Computed values

TlP<sub>3</sub>O<sub>9</sub> [Cc] / r²SCAN / effective hole mass along a direction 12° from the a axis: 2.5 m₀ / valence-band hole effective mass at an angle of 12° to the reciprocal axis c*: 10 m₀ / m*<sub>h</sub>,b: 17 m₀
C<sub>6</sub>H<sub>11</sub>N<sub>7</sub>O<sub>4</sub> [P-1] / r2SCAN+rVV10 / d<sub>NN</sub>(H–O): 0.97 Å / d<sub>NN</sub>(H–N): 1.01 Å / d<sub>NN</sub>(C–O): 1.24 Å / d<sub>NN</sub>(C–N): 1.33 Å / closest C–C contact distance: 1.39 Å
OsBeSi [I4mm] / r2SCAN + spin-orbit coupling / spin splitting ΔE<sub>VB</sub>: 77 meV / conduction-band spin splitting: 51 meV
Zn2SiAs3 [Imm2] / r²SCAN / reflectivity (450 nm): 34 % / reflectivity (550 nm): 30 % / reflectivity (633 nm): 39 % / reflectivity (650 nm): 40 %